With MACE-MPA-0+D3(BJ) (machine-learned potential), we obtain for monoclinic ordered Ge1.5Si1.5N4 (#5) ((100) in-plane biaxial strain of -3%) an energy difference ΔE with respect to the unstrained lattice of 16.90 meV atom⁻¹ and a mean in-plane stress σ_∥ (positive = tensile) of -8.177 GPa.